Calculated properties

elementary step TaBr5* + SiCl3* → TaBr4* + SiBrCl3* on Si-terminated TaSi2(10-12) | rev-vdW-DF2 (remark: this method missed its lab check; the surface itself rearranges; the barrier may be far too high, as the path may not begin at the reactant's lowest pose; only an estimate, as no saddle converged) | E_TS − E_IS, with the reactants adsorbed separately as the initial state 1.02 eV
gaseous OsCl4, name: osmium tetrachloride | ωB97M-V without VV10//ωB97X-D3(BJ) (remark: not checked against measurements; a ground state's spin is unsure) | electronic contribution to the mean static polarizability 15.5 Å3
non-crystalline In–Ga–Zn oxide with [In]:[Ga]:[Zn] = 1:1:2, O atom (bonded to 1 In, 1 Ga and 1 Zn; 2.84 Å from the defect) at interstitial H (charge -1; as a hydroxyl; nearest metals Ga at 2.5 Å, Zn at 2.8 Å, In at 2.9 Å, Ga at 3.0 Å and Zn at 3.3 Å) | LAK on r²SCAN geometries (remark: such values missed their lab check; a learned potential made the glass; metals trap two of the electrons, and in HSE06 such forms are almost never as stable as charge +1; includes a lasting rearrangement of the glass) | nuclear quadrupole coupling constant C_Q of ¹⁷O 3.94 MHz
reaction Mo(N(CH3)2)* + H* → Mo* + HN(CH3)2* on Si-terminated Mo3Si(110) | harmonic transition-state theory on RPBE//rev-vdW-DF2 (remark: the saddle is only one stage's, and another may be higher; DFT didn't follow the whole path) | log10 of the forward rate coefficient in s⁻¹ per surface site at 200 °C, for unit coverages of the reactants -0.3 | log10 of the forward rate coefficient in s⁻¹ per surface site at 300 °C, for unit coverages of the reactants 2.2 | log10 of the forward rate coefficient in s⁻¹ per surface site at 400 °C, for unit coverages of the reactants 4.0 | log10 of the site-normalized backward rate constant in s⁻¹ at unit coverages, 300 °C 4.1
gaseous Zn(NEt2)⁺, triplet, cation of: (diethylamido)zinc | ωB97X-D3(BJ) (remark: the ion is at best metastable) | Hirshfeld partial charge on zinc 0.52 e | total Hirshfeld charge of the N(C2H5)2 fragment 0.48 e | unpaired spin population on zinc from Hirshfeld analysis 0.87 | diethylamido ligand spin population (Hirshfeld) 1.13
non-crystalline In–Ga–Zn oxide with [In]:[Ga]:[Zn] = 2:1:3, interstitial H (charge 0; with a neutral H atom or a hole on O) | HSE06 on r²SCAN geometries (remark: not checked against measurements; a learned potential made the glass; such forms are almost never the stable ones; most sites ionize in HSE06) | site-averaged root-mean-square width of the overall ESR hyperfine envelope from In, Ga and H nuclei (4 sites) 16.7 mT | minimum standard deviation of the full EPR spectrum due to In, Ga and H hyperfine coupling among 4 sites 10.9 mT | rms width of the whole ESR spectrum from In, Ga and H hyperfine splittings (largest of 4 sites) 22.7 mT | standard deviation (1σ) across 4 sites of the overall rms ESR linewidth from In, Ga and H hyperfine coupling 5.0 mT
MoSi2 (molybdenum disilicide) (space group I4/mmm), substrate-free layer, 1.17 nm thick, parallel to the (001) plane, 9 atomic planes, Si termination top and bottom, bulk-truncated d_12(Si–Mo) = 1.29 Å, 300 K, I ∥ [110] | RPBE on rescaled r²SCAN geometries (remark: not checked against measurements) | ballistic conductance per unit width for a Fermi level shift of -0.2 eV 7.39 G₀/nm | ballistic conductance per unit width for a Fermi level shift of -0.1 eV 3.51 G₀/nm | ballistic conductance per unit width for a Fermi level shift of +0.1 eV 5.38 G₀/nm | ballistic conductance per unit width for a Fermi level shift of +0.2 eV 6.93 G₀/nm
corundum (aluminium oxide), Zn_Al, charge +1, spin 1, about C3 symmetry, nucleus: Zn with 6 O at 1.93 to 2.08 Å, part of the defect, 2.08 Å from the atom with the most spin | DD-PBE0 on HSE06 geometries | ⁶⁷Zn quadrupolar coupling constant C_Q 9.68 MHz | Voronoi spin population of the atom 0.157 electrons
α-quartz SiO2 (space group P3221), interstitial N, in its lowest form at each charge | DFT (r2SCAN) (remark: not checked against measurements) | lowest principal value of the force dipole tensor at defect charge q = -1, Fermi level at the top of the valence band (positive when it dilates the crystal) -9.5 eV | second-largest principal value of the elastic dipole tensor P_ij at q = -1 with the Fermi level at the valence band edge (positive sign for expansion) 3.7 eV | highest principal component of the elastic dipole tensor, P_max (charge state -1, Fermi level at the valence band maximum, positive for expansion of the host) 4.5 eV
interstitial H in amorphous In-Ga oxide (In:Ga = 1:2) | DFT (r2SCAN) (remark: a learned potential made the glass; not checked against measurements; the RPA puts such levels lower in energy) | standard deviation across samples of the (+1/-1) charge transition level, using the most stable site for each charge state (hydride only for charge -1) 0.09 eV | SD over samples of the (+1/-1) charge-transition level between the most stable sites of each charge 0.09 eV
gas-phase reaction AlH2(iPr-amd) → AlH2(CH3) + CH3CH(CH3)NCNCH(CH3)CH3, iPr-amd: N,N'-diisopropylacetamidinate | r²SCAN+rVV10//PBE0-D3(BJ) (remark: not checked against measurements) | 298 K enthalpy of reaction 269.8 kJ/mol
rutile SnO2 (space group P42/mnm), Al on Sn's site, charge +1, spin 1, about C1 symmetry, nucleus: O with 1 Al at 2.09 Å and 2 Sn at 2.21 to 2.23 Å, with the most spin, mean of 2 alike | hybrid DFT (HSE06) | ¹⁷O A-tensor eigenvalue of smallest magnitude 37.1 MHz | intermediate-magnitude principal value of the ¹⁷O hyperfine tensor 39.3 MHz | largest-magnitude principal value of the ¹⁷O hyperfine tensor -157 MHz | core-polarisation term of the isotropic ¹⁷O HFCC 57.2 MHz
HF2⁻-mediated Si–Sn bond scission in the SiGeSn model cluster SiH3-SnH3 in water, 3 additional explicit water molecules, 1 M etchant, associative mechanism | ωB97M-V/C-PCM//B3LYP-D4 (remark: this method missed its lab check; the change with temperature is unreliable) | base-10 logarithm of the per-bond Eyring rate in s⁻¹ at 80 °C and an etchant concentration of 1 mol L⁻¹ 3.7
gas-phase dissociative electron attachment e⁻ + Ir(MeCp)(CO) → Ir(CO)⁻ + MeCp | B2GP-PLYP-D3(BJ)//ωB97X-D3(BJ) (remark: not checked against measurements; a ground state's spin is unsure) | 0 K thermochemical threshold energy 1.79 eV
tetragonal hafnium dioxide, Ru_i | DD-RSH-CAM (remark: this charge state isn't settled) | distance between Ru and its nearest neighbor O in the +6 charge state 1.81 angstrom | distance between Ru and its nearest neighbor O in the +5 charge state 1.88 angstrom | distance between Ru and its nearest neighbor O in the +3 charge state 1.97 angstrom | distance between Ru and its nearest neighbor O in the +2 charge state 2.02 angstrom | distance between Ru and its nearest neighbor O in the 0 charge state 2.02 angstrom | distance between Ru and its nearest neighbor O in the -1 charge state 2.11 angstrom
hydroxylated monoclinic ZrO2(-111) (bridging OH density 4.5 nm⁻²), band of the Si-O stretch of O bonded to Si and two Zr (mixed with the skeletal bend at Si bonded to three C and O; one mode per cell) at the reacting site after the step O-H* + SiMe3(NMe2) → O-SiMe3* + HNMe2, computational cell 1.3 nm² in area | r²SCAN+rVV10 (remark: not checked against measurements; the product may have lower forms) | infrared intensity I_⊥ (per cell, field perpendicular to the surface plane) 210 km/mol